Task: estimate the r²SCAN+rVV10 with HSE06 band edges result for a film of rhombohedral RbTmO₂(0001) on orthorhombic LaScO₃(100), coincidence cell 4 (remark: 4f levels left out).
Answer: valence band step from LaScO₃ to RbTmO₂ 4.13 eV and conduction band step from LaScO₃ to RbTmO₂ 3.40 eV

Q: What does r2SCAN meta-GGA give for CaCd₂ [Imma]?
A: The bulk modulus K is 42 GPa.

Task: estimate the r²SCAN+rVV10 with HSE06 band edges result for a film of hexagonal MoSe₂(0001) on rhombohedral AlF₃(10-11).
Answer: valence band step from AlF₃ to MoSe₂ 8.42 eV and conduction band step from AlF₃ to MoSe₂ -0.922 eV

Task: estimate the r²SCAN+rVV10 result for P63/mmc Ti2AlN(0001) on C2/m Zn2V2O7(021).
Answer: minimum distance across the interface d_min 2.00 Å and interfacial dipole -0.727 eV